First-principles data

formula; case; theory; remark; d_min(La–F) [angstrom]; average change in the vectors between bonded atoms far from any dopant [angstrom]
a free-standing (100) film of 6 cation layers cut from polar orthorhombic (Pca21) ZrO2; polar axis c, 1×2 cell, bare, doped with 1 La for Zr and 1 F for O per 51 Å² cell, dopants in the second cation layer; r2SCAN+rVV10; not checked against measurements; 2.36; 0.02